Ta segregated at the Σ3 (112)[1-10] symmetric tilt grain boundary in fcc Ir, substituting for Ir 3.7 Å from the boundary plane, one solute atom per 0.72 nm²; r2SCAN (remark: this method missed its lab check); dopant or impurity segregation energy, bulk Ir substitutional site as zero (negative if trapped) 0.17 eV
copper segregated at the Ir(111)∥TiN(001) coincidence interface, substituting on the most open Ir site, one solute atom per 1.02 nm², matched at 16:11 surface cells, rotated by 4.3°, TiN strained by 3.6% and 0.3%; r2SCAN (remark: not checked against measurements; an idealized interface, with no sites tried inside the TiN); dopant or impurity segregation energy, bulk Ir substitutional site as zero (negative if trapped) -0.09 eV